Crystal  System  Functional  Median phonon group velocity (heat-carrying modes, minimum-κ direction) [km/s]  Median relaxation time of heat-carrying phonons along the lowest-κ direction [ps]
tsumoite (bismuth monotelluride)  at 300 kelvin  r2SCAN+rVV10  0.68  36